Calculated properties

ordered Sn0.5Ge0.5O2 (space group Pnc2) was studied in LAK, where its conduction-band effective mass equals 0.21 m_0. ordered WS1.75Se0.25 (space group P3m1) was studied in GFN1-xTB (tight binding), where its conduction-band effective mass equals 0.60 m_0. Cd7S5Se2 (space group I-4m2) (shear strain of +1.12% between the [001] and [110] directions) was studied in DFT-LDA, where its conduction-band effective mass equals 0.07 m_0. ordered Cd0.5Zn0.5S (space group P-4m2) (P = 3 GPa) was studied in PBE+D3, where its conduction-band effective mass equals 0.15 m_0. Within DFT-LDA, cubic hafnium dioxide (P = 3 GPa) is found to have a conduction-band effective mass of 0.78 m_0. SnSi4C5 (space group I-4m2) (-0.75% biaxial strain in the (100) plane) was studied in GFN1-xTB (tight binding), where its conduction-band effective mass equals 0.44 m_0. Ba2CaTi3O9 (barium calcium titanium oxide) (space group Cmmm) (shear strain of +2.4% between the [001] and [100] directions) was studied in DFT (r2SCAN) (remark: doubtful: the result may have an error that comes from the set-up or the analysis), where its conduction-band effective mass equals 0.63 m_0. Within DFT (r2SCAN), YSc5N6 (yttrium scandium nitride) (space group Pmmm) (remark: doubtful) is found to have a conduction-band effective mass of 0.23 m_0. PbSnBr4 (lead tin bromide) (space group P4/nmm) was studied in DFT-LDA, where its conduction-band effective mass equals 0.34 m_0. Within DFT (PBE), ordered In0.5Sc0.5N (space group C2/m) is found to have a conduction-band effective mass of 0.16 m_0. Within DFT-LDA, AuAlSe2 (gold aluminum selenide) (space group Pmn21) (-1.2% [100] uniaxial strain) (remark: doubtful: the gap is so narrow that the bands may be inverted) is found to have a conduction-band effective mass of 0.26 m_0. Ge5SiN8 (space group I-4) was studied in DFT (PBEsol), where its conduction-band effective mass equals 0.24 m_0.